First-principles data

Q: What does DD-r2SCAN give for the complex formed by a substitutional As dopant and interstitial C in silicon (Si) (net spin 1 μB at charge 0 and 0 μB at charge -1) (remark: it has rearranged away from the named sites; such values missed their lab check)?
A: The E(q = 0, R_eq of q = -1) − E(q = 0, R_eq of q = 0) is 0.09 eV, the Huang–Rhys factor in charge state 0, starting from the geometry of charge state -1 is 2.9, the effective mode energy in charge state 0, one-dimensional 0/-1 configuration coordinate is 32 meV, the E(q = -1, R_eq of q = 0) − E(q = -1, R_eq of q = -1) is 0.09 eV, the Huang–Rhys factor in charge state -1, starting from the geometry of charge state 0 is 2.8 and the effective mode energy in charge state -1, one-dimensional 0/-1 configuration coordinate is 33 meV.

Task: estimate the HISS result for a vacancy of Si next to a vacancy of Si in zinc-blende SiGe in F-43m (an ordered alloy, net spin 1 μB at charge +1 and 0 μB at charge 0) (remark: the same atoms are lower as another defect; it has rearranged away from the named sites; the spin is unsure; may be a broken-symmetry spin state; such values missed their lab check).
Answer: E(q = +1, R_eq of q = 0) − E(q = +1, R_eq of q = +1) 0.13 eV, Huang–Rhys factor in charge state +1, starting from the geometry of charge state 0 10, effective mode energy in charge state +1, one-dimensional +1/0 configuration coordinate 13 meV, E(q = 0, R_eq of q = +1) − E(q = 0, R_eq of q = 0) 0.17 eV, Huang–Rhys factor in charge state 0, starting from the geometry of charge state +1 12 and effective mode energy in charge state 0, one-dimensional +1/0 configuration coordinate 14 meV

Q: What does DD-r2SCAN give for Pd on Al's site in α-Al2O3 in R-3c (net spin 0 μB at charge +1 and 1 μB at charge 0) (remark: such values missed their lab check)?
A: The E(q = +1, R_eq of q = 0) − E(q = +1, R_eq of q = +1) is 1.40 eV, the Huang–Rhys factor in charge state +1, starting from the geometry of charge state 0 is 18, the effective mode energy in charge state +1, one-dimensional +1/0 configuration coordinate is 69 meV, the E(q = 0, R_eq of q = +1) − E(q = 0, R_eq of q = 0) is 1.51 eV, the Huang–Rhys factor in charge state 0, starting from the geometry of charge state +1 is 20 and the effective mode energy in charge state 0, one-dimensional +1/0 configuration coordinate is 67 meV.

Task: estimate the HSE06 result for W on Zr's site in monoclinic ZrO2 in P21/c (net spin 2 μB at charge 0 and 3 μB at charge -1) (remark: such values missed their lab check).
Answer: E(q = 0, R_eq of q = -1) − E(q = 0, R_eq of q = 0) 1.33 eV, Huang–Rhys factor in charge state 0, starting from the geometry of charge state -1 36, effective mode energy in charge state 0, one-dimensional 0/-1 configuration coordinate 33 meV and effective mode energy in charge state -1, one-dimensional 0/-1 configuration coordinate 25 meV

Q: What does DD-r2SCAN give for the complex formed by interstitial H and interstitial H in m-hafnia (net spin 0 μB at charge +2 and 1 μB at charge +1) (remark: one charge is never the lowest (negative U); the pair isn't bound at some charges; from an extrapolated curve; such values missed their lab check)?
A: The E(q = +1, R_eq of q = +2) − E(q = +1, R_eq of q = +1) is 0.83 eV and the Huang–Rhys factor in charge state +1, starting from the geometry of charge state +2 is 21.

Q: What does DD-r2SCAN give for B on Ga's site next to a vacancy of Ga in wurtzite GaN in P63mc (net spin 2 μB at charge +1 and 3 μB at charge 0) (remark: the same atoms are lower as another defect; may be a broken-symmetry spin state; the spin is unsure; such values missed their lab check)?
A: The E(q = +1, R_eq of q = 0) − E(q = +1, R_eq of q = +1) is 0.60 eV, the Huang–Rhys factor in charge state +1, starting from the geometry of charge state 0 is 15, the effective mode energy in charge state +1, one-dimensional +1/0 configuration coordinate is 34 meV, the E(q = 0, R_eq of q = +1) − E(q = 0, R_eq of q = 0) is 0.45 eV, the Huang–Rhys factor in charge state 0, starting from the geometry of charge state +1 is 11 and the effective mode energy in charge state 0, one-dimensional +1/0 configuration coordinate is 32 meV.

Task: estimate the HISS result for a vacancy of Ga in zinc-blende GaAs in F-43m (net spin 1 μB at charge -2 and 0 μB at charge -3) (remark: such values missed their lab check).
Answer: E(q = -2, R_eq of q = -3) − E(q = -2, R_eq of q = -2) 0.24 eV, Huang–Rhys factor in charge state -2, starting from the geometry of charge state -3 19, effective mode energy in charge state -2, one-dimensional -2/-3 configuration coordinate 13 meV, E(q = -3, R_eq of q = -2) − E(q = -3, R_eq of q = -3) 0.36 eV, Huang–Rhys factor in charge state -3, starting from the geometry of charge state -2 25 and effective mode energy in charge state -3, one-dimensional -2/-3 configuration coordinate 14 meV

Q: What does r²SCAN give for a N vacancy in aluminum nitride (AlN) (net spin 1 μB at charge +2 and 0 μB at charge +1) (remark: such values missed their lab check)?
A: The E(q = +2, R_eq of q = +1) − E(q = +2, R_eq of q = +2) is 0.98 eV, the Huang–Rhys factor in charge state +2, starting from the geometry of charge state +1 is 28, the effective mode energy in charge state +2, one-dimensional +2/+1 configuration coordinate is 30 meV, the E(q = +1, R_eq of q = +2) − E(q = +1, R_eq of q = +1) is 1.18 eV, the Huang–Rhys factor in charge state +1, starting from the geometry of charge state +2 is 27 and the effective mode energy in charge state +1, one-dimensional +2/+1 configuration coordinate is 39 meV.

Task: estimate the r²SCAN result for the complex formed by Li replacing Zn and an In vacancy in IGZO (InGaZnO4) in P2/m (with its cations ordered, on the In site with 6 O neighbours at a mean 2.19 Å, net spin 1 μB at charge -1 and 2 μB at charge -2, in a metastable form at charge -1) (remark: may be a broken-symmetry spin state; one charge is never the lowest (negative U); from an extrapolated curve; such values missed their lab check).
Answer: E(q = -1, R_eq of q = -2) − E(q = -1, R_eq of q = -1) 0.30 eV and Huang–Rhys factor in charge state -1, starting from the geometry of charge state -2 5.3

Task: estimate the HSE06 result for vanadium replacing In in bixbyite indium(III) oxide in Ia-3 (on the In site with 6 O neighbours at a mean 2.19 Å, net spin 1 μB at charge +1 and 2 μB at charge 0) (remark: such values missed their lab check).
Answer: E(q = +1, R_eq of q = 0) − E(q = +1, R_eq of q = +1) 1.05 eV, Huang–Rhys factor in charge state +1, starting from the geometry of charge state 0 20, effective mode energy in charge state +1, one-dimensional +1/0 configuration coordinate 50 meV and effective mode energy in charge state 0, one-dimensional +1/0 configuration coordinate 46 meV

Q: What does r²SCAN give for interstitial Si in quartz (silicon dioxide) in P3_221 (net spin 0 μB at charge +2 and 1 μB at charge +1, in a metastable form at charge +2) (remark: such values missed their lab check)?
A: The E(q = +2, R_eq of q = +1) − E(q = +2, R_eq of q = +2) is 2.25 eV and the E(q = +1, R_eq of q = +2) − E(q = +1, R_eq of q = +1) is 2.44 eV.

Task: estimate the DD-r2SCAN result for Ir replacing In in indium(III) phosphide (InP) (net spin 1 μB at charge +1 and 2 μB at charge 0) (remark: the spin is unsure; such values missed their lab check).
Answer: E(q = +1, R_eq of q = 0) − E(q = +1, R_eq of q = +1) 0.17 eV, Huang–Rhys factor in charge state +1, starting from the geometry of charge state 0 11, effective mode energy in charge state +1, one-dimensional +1/0 configuration coordinate 14 meV, E(q = 0, R_eq of q = +1) − E(q = 0, R_eq of q = 0) 0.17 eV, Huang–Rhys factor in charge state 0, starting from the geometry of charge state +1 11 and effective mode energy in charge state 0, one-dimensional +1/0 configuration coordinate 14 meV